Calculated properties

Formula & Case & Theory & Remark & Result \\
\hline
the gas-phase reaction [GaCl]2 → 2 GaCl & - & a collision-limit estimate on PBE0-D3(BJ) & not checked against measurements & upper limit of log10 k∞ (k∞ in s⁻¹) at 200 °C 9.0; upper limit of log10 k∞ (k∞ in s⁻¹) at 300 °C 10.3; upper limit of log10 k∞ (k∞ in s⁻¹) at 400 °C 11.2 \\
bare, unpassivated (110) RuAl & surface Ru atom (bonded to H, 6 Al and 4 Ru; level with the adsorbate-free surface's top heavy atom) beside reacted SiH2I2 (split into SiH (on Ru), H (on Ru), I (on Ru) and I (on Al and Ru)), adsorption density 1.00 nm⁻² & RPBE ΔSCF on r2SCAN+rVV10 geometries & its lab check passed, but had no case like this; other products may be lower & ΔEB(Ru 3d5/2) relative to the substrate line -0.09 eV \\
Hf₀.₅Zr₀.₅O₂ with the monoclinic P21/c crystal structure & coherent with the (011) plane of the polar phase at 0% biaxial strain, in its own most stable orientation, one SQS supercell (Hf₁₆Zr₁₆O₆₄) & DFT (r2SCAN) & not checked against measurements & mean static dielectric constant at fixed strain 25.1; static permittivity normal to the film (at fixed strain, with its long axis at about 45° to the film's normal, its twofold axis in the film's plane and the normal within its acute angle) 20.5; mean high-frequency relative permittivity 4.71; ε_min^S (static, smallest principal value) 17.1; intermediate principal static dielectric constant at constant strain 26.9; greatest principal value of the static relative permittivity tensor at zero strain change 31.3 \\
MoCl₅ on a distorted clean cubic TaN(100) surface & intact molecule, surface coverage 0.65 nm^-2 & rev-vdW-DF2 & the same calculation in r2SCAN+rVV10 missed its lab check; the thin slab distorts; the surface is metastable, as it has a lower form & adsorption energy (negative if bound) -7.15 eV \\